Simulation summary

crystal, symmetry, case, functional, remark, result, observed
Zr5ScNbRh5, P1, far configuration, GGA-PBEsol, -, average DOS within approximately ±0.4 eV of the Fermi level 0.716 states/eV per atom; E_int of the pair (< 0 for attraction) -0.113 eV, -
L12 AuCu3, Pm-3m, "Mg-for-Cu substitution, x_Mg = 8.33%", r²SCAN, -, average DOS within approximately ±0.4 eV of the Fermi level 0.275 states/eV per atom, -
HfTe3, P21/m, "V substituting for Hf, 1 in 8", HSE06, -, average DOS within approximately ±0.4 eV of the Fermi level 0.216 states/eV per atom; spin polarisation in the vicinity of the Fermi level -5.03 %; maximum site-projected spin moment 2.098 μB, -
CaPdAu, C2/m, -, HSE06, -, average DOS within approximately ±0.4 eV of the Fermi level 0.278 states/eV per atom, -
L12 Ni3Si, -, "In-for-Ni substitution, on 1 of 24 sublattice sites", r²SCAN-L, -, average DOS within approximately ±0.4 eV of the Fermi level 0.524 states/eV per atom, -
ordered Hf0.5Ti0.5Ir2Zn, P4/mmm, -, vdW-DF-cx, doubtful, average DOS within approximately ±0.4 eV of the Fermi level 0.211 states/eV per atom, -
TiVPt3Si5, P3m1, -, OFR2, -, average DOS within approximately ±0.4 eV of the Fermi level 0.568 states/eV per atom, -
D019 WCo3, -, "Li-for-Co substitution, on 1 of 18 sublattice sites", optPBE-vdW, -, average DOS within approximately ±0.4 eV of the Fermi level 0.836 states/eV per atom; spin polarisation in the vicinity of the Fermi level -4.10 %; cell spin magnetic moment 3.021 μB; maximum site-projected spin moment 0.351 μB, -
YHfIr2, Immm, -, SG4, -, average DOS within approximately ±0.4 eV of the Fermi level 0.625 states/eV per atom, -
K2TiRuO6, Fm-3m, "neutral vacant O site, simulation box of 40 atoms", r²SCAN, -, average DOS within approximately ±0.4 eV of the Fermi level 0.457 states/eV per atom, -
FePd3, I4/mmm, "neutral antisite Fe on the Pd sublattice (site 3 of 3), simulation box of 32 atoms", HSE06, -, average DOS within approximately ±0.4 eV of the Fermi level 0.331 states/eV per atom; spin polarisation in the vicinity of the Fermi level -43.81 %; cell spin magnetic moment 38.69 μB; maximum site-projected spin moment 3.829 μB, -
ordered Ta0.5Nb0.5W3, P4/mmm, -, r²SCAN-L, -, average DOS within approximately ±0.4 eV of the Fermi level 0.411 states/eV per atom, -
SrSi2, R-3m, -, GGA-PBEsol, -, average DOS within approximately ±0.4 eV of the Fermi level 0.208 states/eV per atom, -
L10 NiFe, P4/mmm, -, mBEEF, -, average DOS within approximately ±0.4 eV of the Fermi level 0.592 states/eV per atom; spin polarisation in the vicinity of the Fermi level -55.65 %; maximum site-projected spin moment 2.833 μB, "Fe0.5Ni0.5 (alloy, Fm-3m): ordered moment = 2.6 μB (for Fe, neutron diffraction and magnetometry)"
WCo4NiSi9, R3m, "neutral vacant Co site (site 1 of 4), simulation box of 45 atoms", r²SCAN, -, average DOS within approximately ±0.4 eV of the Fermi level 0.312 states/eV per atom, -
ordered Zr0.25Ti1.75C, Pm, "neutral vacant Ti site (site 3 of 5), simulation box of 36 atoms", BEEF-vdW, -, average DOS within approximately ±0.4 eV of the Fermi level 0.684 states/eV per atom, -